Simulation summary

Ir(111)-(2×2)-O (fcc hollow, 1/4 ML), band of the bend of CH bonded to two C and Ir (mixed with the C-C stretch of CH bonded to two C and Ir; the highest in wavenumber of 6 such; one mode per cell) at the reacting site after the step RuCp2 → Ru(C5H5)* + C5H5*, 1.0 nm² cell by r2SCAN+rVV10 (remark: such values missed their lab check in r2SCAN+rVV10; the product may have lower forms) → harmonic vibrational wavenumber ν̃ 1371 1/cm
ferroelectric Pca2_1 ZrO₂(001) film sandwiched between W(110) electrodes under short-circuit conditions, 8 cation planes thick, bcc W strained to fit the film, abrupt single-domain model, polarization counted from cubic fluorite, with 1/2 O removed and 1/2 F added for each outermost cation at its top interface, polarized away from the top interface, at the interface that the polarization points away from by r2SCAN+rVV10 (remark: not checked against measurements) → greatest out-of-plane protrusion of the film's O atoms past its interfacial cation layer 1.34 angstrom
amorphous GaZnO_x (Ga/Zn = 2/1), O atom (bonded to 1 Ga and 2 Zn; 2.95 Å from the defect) at interstitial H (charge -1; as H on metal; nearest metals Ga at 1.5 Å, Ga at 3.3 Å, Zn at 3.3 Å, Ga at 3.3 Å and Ga at 3.4 Å) by r2SCAN (remark: not checked against measurements; a learned potential made the glass; usually not the lowest form at this charge; includes a lasting rearrangement of the glass; without the cell's charged background, about 0.2 eV higher per unit of positive charge; with the core hole its sign may differ) → initial-state contribution to the O 1s binding energy shift from the average over O atoms in the defect-free film -0.65 eV, initial-state ΔBE(O 1s) vs. the same atom without the defect 0.17 eV
In diffusion along the coincidence-site-lattice interface between Rh(111) and O-terminated α-quartz SiO₂(0001), matched at 13:4 surface cells, rotated by 13.9°, SiO2 strained by -1.5% and -1.5% by r2SCAN (remark: this method missed its lab check; an idealized interface; metastable, as the host can rebuild around the defect) → relative energy of the In interstitial or interstitialcy, referenced to the most stable In state there 0.82 eV
gaseous Nb(iPr)Cl4⁻, doublet, anion of: tetrachloro(isopropyl)niobium by ωB97X-D3(BJ) → zero-point energy correction 2.658 eV
cubic diamond (C), pair made of a substitutional tin dopant and a substitutional oxygen dopant, charge +1, spin 1/2, about Cs symmetry, nucleus: C with 4 C at 1.53 to 1.55 Å, 2.32 Å from the atom with the most spin, mean of 2 alike by HSE06 → ¹³C Fermi contact term a 39.4 MHz, dipolar ¹³C hyperfine coupling constant T (A∥ = a_iso + 2T) 5.47 MHz, site spin magnetisation (Voronoi-cell integration) 0.043 electrons, Ns↑ − Ns↓ in the atom's PAW sphere 0.006 electrons, integrated p spin density inside the atomic PAW sphere 0.026 electrons
InAlP2 (P-4m2) with Si on 3.12% of the Al sites (3.4×10²⁰ cm⁻³), ordered alloy, periodic array of neutral dopants, at the undoped r2SCAN lattice, no spin-orbit coupling by r2SCAN (remark: not checked against measurements) → number of free electrons per dopant atom 1
wurtzite AlN, pair made of yttrium substituting for aluminum and scandium substituting for aluminum, in its lowest form at each charge by DD-r2SCAN (remark: the pair may not be bound; not checked against measurements) → charge-state +1 relaxation volume, Fermi level pinned to the valence band edge 19.2 Å³, relaxation volume of the defect with charge +1, electron chemical potential at the CBM 26.2 Å³, sensitivity of the defect formation energy to biaxial tensile strain in the (001) plane, charge state +1, electron chemical potential at the VBM -413 meV/%, lowest slope of formation energy vs. tensile strain among defect orientations, uniaxial stress along [100], charge +1, Fermi level at the valence band maximum -157 meV/%, maximum strain derivative of the defect formation energy over orientations, uniaxial tension along [100], charge state +1, Fermi level at the VBM -135 meV/%
corundum (Al₂O₃), pair made of chlorine substituting for oxygen and calcium substituting for aluminum, charge +1, spin 1/2, about C1 symmetry, nucleus: O with 4 Al at 1.87 to 2.22 Å and 1 O at 2.09 Å, with the most spin by HSE06 → ¹⁷O principal hyperfine coupling constant (smallest in magnitude) 21.5 MHz, oxygen-17 hyperfine interaction tensor eigenvalue with the middle absolute value 21.7 MHz, largest-magnitude principal value of the ¹⁷O hyperfine tensor -237 MHz, core-polarization contribution to the ¹⁷O isotropic hyperfine coupling constant 72.4 MHz
activated complex [Nb(N(CH₃)₂)5·Si₂H₆]‡ of the gas-phase silylation to Nb(N(CH₃)₂)4(SiH₃) + SiH₃N(CH₃)₂, singlet path by ωB97X-D3(BJ) → unsigned imaginary frequency νi 211 1/cm, r_Nb–H (extra reactant–reactant bond) 2.52 angstrom, Mayer bond order (MBO) of the additional Nb–H bond linking the reactants 0.16, r_Nb–Si (extra reactant–reactant bond) 3.20 angstrom, Mayer bond order (MBO) of the additional Nb–Si bond linking the reactants 0.15, total Hirshfeld charge of the reactant 1 fragment 0.32 e
otherwise H-covered 3C-SiC(001)-2×1, reaction H(g) + NH2* → NH* + H2(g) (abstraction by a radical) at a surface Si atom, a neighbouring Si bears H, 1.52 nm² cell by rev-vdW-DF2//r2SCAN+rVV10 (remark: not checked against measurements) → overall reaction energy, from separated reactants to separated products -0.35 eV, reaction energy to the adsorbed product state, referenced to the separated reactants, before desorption -0.42 eV, product desorption energy 0.06 eV
surface reaction Al(C₂H₅)₃(a) → Al(C₂H₅)₂(a) + C₂H₅(a) on Al-terminated θ-CuAl₂(001) in the presence of preadsorbed I (6.2 atoms nm⁻²), 1.46 nm² cell by harmonic transition-state theory on rev-vdW-DF2 (remark: this method missed its lab check on clean surfaces' barriers; may be too fast, as any rise to the separated fragments isn't counted) → log10 k_fwd (s⁻¹) at 200 °C -2.2, log10 k_fwd (s⁻¹) at 300 °C 0.0, log10 k_fwd (s⁻¹) at 400 °C 1.6, log10(reaction probability per collision from the gas) at 300 °C, site blocking by the layer ignored -12.5
first intermediate in the aqueous cleavage of the Si-N bond of Si(NH2)(OH)2-NHSiH3 (a cluster model of silicon nitride) by HF2⁻ with NH4⁺, 3 further explicit waters, etchant at 1 mol/L, its parts already together, associative path; at this point: adduct by ωB97M-V/SMD//B3LYP-D4 → Si-N Wiberg bond order (bond to the leaving group) 0.76, intrinsic atomic orbital partial charge on the central silicon atom 1.84 e, IAO charge on the leaving N -1.19 e, Wiberg bond order of the new Si–F bond 0.48
α-Ge, pair made of a monovacancy and a substitutional nitrogen dopant, at the measured lattice, charge -2, spin 1/2, about Cs symmetry, nucleus: Ge with 3 Ge at 2.48 to 2.53 Å, with the most spin, mean of 2 alike by PBEsol on HSE06 geometries (remark: probably depends on the cell's size; sensitive to the k-mesh) → site spin magnetisation (Voronoi-cell integration) 0.121 electrons
gaseous i-C3F7, name: heptafluoroisopropyl radical by binary-encounter-Bethe (BEB) theory on G0W0 levels//ωB97X-D3(BJ) (remark: not checked against measurements) → electron energy E_max at peak ionization cross section 118 eV
BeO (space group P6₃mc), wurtzite structure, in tension along [0001], other stresses relaxed by RPBE (remark: the same calculation in r2SCAN missed its lab check) → ideal tensile strength (ITS, first local maximum in true stress) 25.8 GPa
substitutional F on the O site in amorphous In-Ga-O (In:Ga = 1:5), at an O site originally bonded to Ga at 1.91 Å, Ga at 2.06 Å, Ga at 2.07 Å, In at 2.33 Å by HSE06 (remark: a learned potential made the glass; not checked against measurements; one site in one model) → Fermi level, counted upwards from the conduction band minimum, at which the ion takes two electrons and parts into a neutral O vacancy and a distant ion (charge +1) 0.57 eV
CoAl (space group Pm-3m), in tension along [211], other stresses relaxed by PBEsol (remark: not checked against measurements) → ε_eng at peak tensile stress 22.5 %
amorphous indium gallium zinc oxide with an atomic ratio of In:Ga:Zn = 2:1:3, O atom (bonded to 4 Zn; 3.41 Å from the defect) at an O vacancy (charge 0; the missing O was bonded to 2 In and 1 Zn; nearest metals In at 1.7 Å, In at 2.2 Å, Zn at 2.4 Å, In at 3.0 Å and In at 3.1 Å) by r2SCAN (remark: not checked against measurements; a learned potential made the glass; with the core hole its sign may differ) → initial-state contribution to the O 1s binding energy shift from the average over O atoms in the defect-free film -0.39 eV, initial-state ΔBE(O 1s) vs. the same atom without the defect 0.12 eV
CHCHCHC(a) → CCHCHC(a) + H(a) on RuAl(110)-Al/Ru by harmonic transition-state theory on RPBE//rev-vdW-DF2 → log10 k_fwd (s⁻¹) at 200 °C 11.1, log10 k_fwd (s⁻¹) at 300 °C 11.4, log10 k_fwd (s⁻¹) at 400 °C 11.7, log10 kb (s⁻¹ per site, unit coverages) at 300 °C 7.7
Si(100)-2×1 fully covered by Br-Si-Si-Br dimers, one impact of a neutral 25 eV Ne atom, incident along the normal, on a line that passes 0.93 Å from Br 2.1 Å above the top and 0.70 Å from Si at the top, slab at 0 K, at the moment of the greatest force on the projectile by r2SCAN (remark: not checked against measurements; one trajectory, not a mean) → potential energy V (zero for the slab at rest with the projectile far away) 12.54 eV
initially bare NiAl(110), after adsorbing 8.7 N per nm², 0.92 nm² cell by r2SCAN+rVV10 (remark: a rebuilt layer, which a real surface needn't reach) → q_Ni from Bader analysis before modification, averaged over surface Ni that will bond to 1 added N -1.81 e, mean QTAIM (Bader) atomic charge of surface Ni in the modified surface, 1 added N attached -0.62 e, ⟨d(Ni–Al)⟩ of the intact back bonds before modification for surface Ni bonded to 1 of the added N atoms 2.443 angstrom, avg. Ni-Al back bond length, modified surface, intact bonds, surface Ni with 1 added N 2.482 angstrom
YAG (Y₃Al₅O₁₂) (space group Ia-3d), rhenium substituting for aluminum, on the 16a site with 6 O neighbours at a mean 1.92 Å by r2SCAN → nearest-neighbor Re-O distance (charge state +4) 1.88 angstrom, Δr(Re) from the lattice site, q = +4 0.00 angstrom, nearest-neighbor Re-O distance (charge state +3) 1.92 angstrom, Δr(Re) from the lattice site, q = +3 0.00 angstrom, nearest-neighbor Re-O distance (charge state +2) 1.94 angstrom, Δr(Re) from the lattice site, q = +2 0.00 angstrom
thermal ALD of CoSi2 on Si-terminated CoSi2(111) from Co2(CO)8, then SiH3Cl, doses: 10 Pa for 2 s then 100 Pa for 10 s, with 5 s purges by a mean-field microkinetic model on optB88-vdW//rev-vdW-DF2 (worse than guessing on published processes) (remark: this model missed its lab check; growth from the precursor alone may be false; the model has no sink for the precursor's carbon, so any that stays limits growth; some by-products' volatility is assumed; unlimited, CVD-like growth from an endless supply of gas, with solid C favoured) → net growth per cycle (GPC) of Co at 400 °C 65 atoms/nm², net growth per cycle (GPC) of Si at 400 °C 130 atoms/nm²
Ta (space group P4₂/mnm), bound vacancy–hydrogen pair, the lowest of the inequivalent Ta sites, vacancies in equilibrium, under 1 bar of H2, if no compound forms by RPBE on rescaled r2SCAN geometries (remark: not checked against measurements) → log10 of the hydrogen solubility (atoms per host atom) at 100 °C -35.0, log10 of the hydrogen solubility (atoms per host atom) at 400 °C -21.0, log10 of the hydrogen solubility (atoms per host atom) at 800 °C -14.5
HfI₄/(CH₃)₂NNH₂ thermal ALD of HfN (HfI₄ dosed first) on Hf/N-terminated HfN(100), doses: 10 Pa for 2 s then 100 Pa for 10 s, with 5 s purges by a mean-field microkinetic model on optB88-vdW//rev-vdW-DF2 (worse than guessing on published processes) (remark: this model missed its lab check; the model lacks some of a nitride's states, so a lack of growth may be false; no growth of HfN; that may be false, as this functional puts deposition too far uphill) → net growth per cycle (GPC) of Hf at 400 °C 0.091 atoms/nm², net growth per cycle (GPC) of N at 400 °C 0.12 atoms/nm²
shorted thin-film capacitor of wurtzite-structured Al₀.₆₇Sc₀.₃₃N(0001) with Ti-terminated TiN(111) as top and bottom electrodes, 8 cation planes thick, ordered alloy with zigzag chains of the rarer cation, rock-salt TiN strained to fit the film, abrupt single-domain model, with Ta in place of the metal of the electrode's first plane at its top interface, polarized away from the top interface by r2SCAN+rVV10 (remark: not checked against measurements; the electrode is strained by up to 5.6%; an electrode reconstructed) → ΔΦBn at the top interface vs. the unmodified interface -0.02 eV
Si2N2O (space group Cmc21), O on N's site, net spin 0 μB at charge -1 and 1 μB at charge -2, in a metastable form at charge -2 by r2SCAN (remark: one charge is never the lowest (negative U); one charge would lose its carrier to a band; such energies were too low in their lab check) → E_abs for electron photoemission to the conduction band from q = -2 (vertical) 1.53 eV, vertical emission energy for recombination of a valence band hole with the defect in charge state -2 4.10 eV
amorphous SnO2, one Kr atom, at one cell's bottleneck, in a ring of 6 Sn and 6 O atoms, centred 1.59 Å from the nearest atom of the undisturbed glass, closest contact Kr to O 2.48 Å by rev-vdW-DF2 on r2SCAN+rVV10 geometries (remark: not checked against measurements; a learned potential made the glass; bonds of the glass change; a lower path may be missing) → activation energy of permeability (peak of the lowest-barrier path across the glass, gas-phase reference) 6.03 eV, diffusion barrier (highest point on the lowest-barrier path through the glass, relative to the lowest-energy site) 3.43 eV
C-type Y₂O₃, pair made of nitrogen substituting for oxygen and fluorine substituting for oxygen, charge -1, spin 1/2, about C1 symmetry, nucleus: N with 4 Y at 2.22 to 2.29 Å, part of the defect, 4.83 Å from the atom with the most spin by HSE06 (remark: this charge is never the stable one) → nitrogen-14 hyperfine interaction tensor eigenvalue closest to zero 0.15 MHz, ¹⁴N A-tensor eigenvalue of intermediate magnitude 0.17 MHz, largest-magnitude principal component of the nitrogen-14 hyperfine interaction 0.27 MHz, part of the ¹⁴N hyperfine constant a_iso due to core-electron spin polarization 0.01 MHz
zircon (ZrSiO₄), pair made of hydrogen in an interstitial position and lanthanum substituting for zirconium, in its lowest form at each charge by HSE06 (remark: the pair may not be bound; not checked against measurements) → (0/2−) level relative to the valence band maximum 5.00 eV, pressure coefficient of the (0/-2) transition level relative to the valence band maximum 5 meV/GPa, d(EC − ET)/dp, 0/-2 level 23 meV/GPa
the product complex of the gas-phase silylation Ni(CH2CHCH2)Cp + Si2Cl6 → Ni(SiCl3)Cp + SiCl3CH2CHCH2, singlet by ωB97X-D3(BJ) → Si–C distance (bond formed in the reaction) 1.85 angstrom, Mayer bond order for the silicon–carbon bond established in the course of the reaction 1.11